DFT results

Compound; Case; Method; Remark; Result
H-terminated Si(100)-(2×1) (one H per dimer atom); etch step (*Si)2(*SiH)SiCl + H2O(g) → (*Si)2SiCl(OH) + *SiH2 (H2O breaking the Si-Si dimer bond), computational cell spanning 1.18 nm² in the surface plane; HSE06-D3(BJ)//r²SCAN+rVV10 with a ωB97M-V cluster correction; r2SCAN+rVV10 missed its lab check on barriers; "energy barrier from the adsorbed reactants to the transition state 1.37 eV; barrier height relative to the separated reactants 1.15 eV; reverse activation barrier 2.14 eV; ΔE‡_overall (maximum of Ej − Ei with state j after state i) 1.37 eV"
amorphous SiO2 with 4.1 OH per nm²; reaction OH* + BuNH2 → C4H10N* + H2O (BuNH2 = butylamine), 1.45 nm² cell; rev-vdW-DF2//r²SCAN+rVV10; "r2SCAN+rVV10 missed its lab check on barriers; a lower path may exist; one patch of a glass that a learned potential made; the slab has a lower form"; "Ea from the adsorbed state 1.64 eV; TS energy relative to separated reactants 0.36 eV"